DFT results

| compound | space group | case | theory | remark | ⁹¹Zr Fermi contact term A_iso [MHz] |
|---|---|---|---|---|---|
| monoclinic ZrO2 | P21/c | Ga on Zr's site, charge +1, spin 1, about C1 symmetry, nucleus: Zr with 7 O at 2.06 to 2.27 Å, 3.72 Å from the atom with the most spin | r²SCAN on HSE06 geometries | a lower, rearranged state exists; the isotropic part is numerically unsure by about 3 MHz; the isotropic part lacks core polarization; in a test radical the isotropic part was over 25% off the all-electron value | 6.58 |